DFT results

Calculations on the etch step CF3I(g) → CF3 (on 1 O and 1 Ti) + I (on 1 Ti), with the surface's Ti-O parted (CF3I breaking its C-I bond) on clean (001) surface of anatase TiO2 (in-plane supercell area: 1.28 nm2) with r2SCAN+rVV10 (remark: the surface is metastable, as it has a lower form) yield a transition-state Bader charge of the reacting Ti atom of 2.22 e, a transition-state Bader charge of the reacting O atom of -0.92 e, a transition-state Bader charge of the reacting C atom of 2.18 e and a transition-state Bader charge of the reacting I atom of -0.26 e.